Simulation summary

formula & system & theory & remark & result \\
\hline
O vacancy with added H near the interface of SiO$_2$ on the (001) surface of Si (model 3) & 0.3 Å deep in Si, measured from interface 1 & HSE06 hybrid DFT & one site in one model & integrated spin density in charge state -1 0.00 μB; H–Si bond length, the shortest bond of the H atom, in charge state -1 1.488 angstrom; q$_{IAO}$(H), charge state -1 -0.07 e \\
inward diffusion of F at the Co/Si-terminated CoSi(100) surface & the most weakly bound atom of an adsorbed layer of 5.1 F atoms/nm² (4 per cell), with the others left on the surface, from its most stable site on the surface to that up to 2.15 Å deep & rev-vdW-DF2 & not checked against measurements; the saddle leads to a state with another adatom moved & overall activation energy (no ZPE) 4.51 eV; ΔE$_{ZPE}$ (transition state minus initial state) 0 eV; pre-exp. factor (300 °C) 9.9e+11 s⁻¹ \\
SiH$_2$Cl$_2$* → SiHCl$_2$* + H* on Br-precovered, Si-terminated tetragonal WSi$_2$(112) (6.4 Br/nm²) & supercell area of 1.24 nm² & r2SCAN+rVV10//rev-vdW-DF2 & the same calculation in rev-vdW-DF2 missed its lab check on clean surfaces' barriers; the layer has a lower arrangement that the search missed; the barrier may be too high, as the path starts above the reactants' lowest state; the surface itself rearranges; the layer rearranges into a higher form than its reference, and a lower one may exist & apparent activation energy relative to the gas-phase reactant 1.42 eV \\
alpha-Al$_2$O$_3$ & vacancy–Y complex (VO–YAl), net magnetization 0 μB (q = +2), 1 μB (q = +1), metastable geometry for q = +1 & DD-r2SCAN & such values missed their lab check & vertical optical emission energy, conduction band to defect, charge +2 before capture 3.88 eV; vertical electron photoionization energy of the defect in charge state +1 6.95 eV; vertical emission energy for recombination of a valence band hole with the defect in charge state +1 3.20 eV; vertical optical ionization energy, hole to the valence band, initial charge state +2 6.27 eV \\
zircon-type HfO$_4$Si & Y–Si complex (YHf–SiHf), charge -2, spin 1/2, about C1 symmetry, nucleus: O with 2 Si at 1.65 to 1.75 Å and 1 Hf at 2.31 Å, 1.75 Å from the atom with the most spin & HSE06 hybrid DFT & - & smallest-magnitude principal value of the ¹⁷O hyperfine tensor -66.2 MHz; ¹⁷O principal hyperfine coupling constant (middle by magnitude) -66.4 MHz; principal component of A(¹⁷O) with the largest absolute value -88.4 MHz; core correction A$_{1c}$ to the ¹⁷O Fermi-contact hyperfine coupling 4.51 MHz \\
elementary step SiH$_4$(ads) + Br(ads) → SiH$_3$(ads) + HBr(ads) on the Si-terminated (110) surface of Mo$_5$Si$_3$ & - & harmonic transition-state theory on optB88-vdW//rev-vdW-DF2 & the same calculation in rev-vdW-DF2 missed its lab check on barriers & log10 of the forward rate constant in s⁻¹ at 200 °C, per site at unit coverages -5.2; log10 of the forward rate constant in s⁻¹ at 300 °C, per site at unit coverages -1.9; log10 of the forward rate constant in s⁻¹ at 400 °C, per site at unit coverages 0.4; log₁₀(k_−1/s⁻¹), reverse step, per site with θ = 1 for each reacting adsorbate, T = 300 °C 7.6 \\
the reaction (CH3)3CNH2* → CH3C(CH2)(CH3)NH2* + H* on Ru(0001) precovered with 7.9 NH per nm² & 1.02 nm² cell & RPBE//rev-vdW-DF2 & any barrier to entering the layer is left out & apparent activation energy relative to the gas-phase reactant 1.93 eV \\
diamond (C) & S–B complex (SC–BC), minimum-energy configuration at every charge state & DD-r2SCAN & - & acceptor level (-/0) above E$_v$ 5.04 eV; pressure dependence of the (0/-1) level above E$_V$, d(E$_T$ − E$_V$)/dP 5 meV/GPa; ∂(E$_{CBM}$ − ε(0/-1))/∂P 0 meV/GPa \\
the gas-phase protolysis ZrCl4 + PH3 → Zr(PH2)Cl3 + HCl & - & CCSD(T)//ωB97X-D3(BJ) & the same calculation in ωB97M-V missed its lab check on transition metals' reaction enthalpies & 298 K reaction enthalpy 141.4 kJ/mol \\
amorphous In-Zn oxide (In:Zn = 2:1) & O atom (bonded to 4 In; 4.00 Å from the defect) at an O vacancy holding one H (charge +1; as H on metal; the missing O was bonded to 3 In and 1 Zn; nearest metals In at 2.3 Å, In at 2.4 Å, In at 2.4 Å, Zn at 2.7 Å and In at 2.9 Å) & r2SCAN meta-GGA & such values missed their lab check; a learned potential made the glass; the structure isn't a minimum in HSE06; includes a lasting rearrangement of the glass & C_Q(¹⁷O) -3.58 MHz; asymmetry parameter η of the electric field gradient tensor 0.81 \\
c-SrTiO$_3$:La (Pm-3m) with La_Sr on 6.25% of Sr sites, 1.0×10²¹ cm⁻³ & periodically repeated neutral dopants, lattice constants fixed at the undoped r2SCAN values, no SOC & HSE06 on r2SCAN geometries & this method missed its lab check; forms that distort the whole host were lower & calculated E$_g$(doped) − E$_g$(undoped), taken between host-like band edges 0.082 eV \\
cleavage of the Si–O bond by aqueous HF$_2$⁻ in the SiH(GeH$_3$)$_2$-OH cluster model of SiGe & 1 M etchant, 3 more waters treated explicitly, associative channel & ωB97M-V/C-PCM//B3LYP-D4 & this method missed its lab check & activation free energy at 25 °C (largest rise from the reactants or any earlier minimum) 50.2 kJ/mol; log10 of the reaction rate per bond in 1/s from the Eyring equation at 25 °C with 1 M etchant 4.0 \\
Y-doped polar orthorhombic HfO$_2$ (Pca2₁) with Y on 6.25% of cation sites and charge-compensating vacancies on 1.56% of O sites & on a (001) polar-phase template at +1% epitaxial strain, in its own energetically favored orientation, one Hf$_{30}$Y$_2$O$_{63}$ quasirandom configuration & DFT-LDA & not checked against measurements & energy difference from the polar Pca2_1 film, E − E$_{film}$(Pca2_1) -5.4 meV per formula unit \\
gaseous Sc(NHMe)3⁺ & doublet, cation of: tris(methylamido)scandium & ωB97X-D3(BJ) & - & Sc Hirshfeld charge 0.80 e; least positive Hirshfeld charge on one methylamido ligand -0.09 e; most positive Hirshfeld charge on one methylamido ligand 0.35 e; Hirshfeld N$_α$ − N$_β$ for the Sc atom 0.03; lowest Hirshfeld spin population on one methylamido ligand 0.01; highest Hirshfeld spin population on one methylamido ligand 0.95 \\
the reaction SiH3CH3* → CH3* + SiH3* on Si-terminated NbSi2(10-12) precovered with 7.8 CH3O per nm² & 1.53 nm² cell & RPBE//rev-vdW-DF2 & the surface itself rearranges; the layer rearranges into a higher form than its reference, and a lower one may exist; only an estimate, as no saddle converged & E$_a$,rev (from separately adsorbed products) 1.62 eV; apparent activation energy relative to the gas-phase reactant 3.67 eV \\
polar orthorhombic (Pca21) Hf0.5Zr0.5O2 with Sr on 3.12% of the cation sites and compensating vacancies on 1.56% of the O sites & (001) film at +1% biaxial strain, one quasi-random Zr16Hf15SrO63 cell, lowest unconstrained path found for polarization reversal in 32 formula units & DFT-LDA & not checked against measurements & polarization switching barrier 35.0 meV per formula unit \\